Calculated properties

Crystal & Space group & Functional & Volume per atom [Å3/atom] \\
\hline
potassium tantalum niobium oxide (K2TaNbO6) & Amm2, #38 & MACE-MPA-0 (machine-learned potential) & 13 \\